First-principles data

The (10-13) surface of Sc2Ir3Al (P-3m1) was studied in DFT-r2SCAN, where its surface energy γ equals 2.28 J m-2.
Within r2SCAN+U+rVV10, the (10-10) surface of Na3MoCl6 (P-31c) is found to have a surface energy γ of 0.26 J m-2.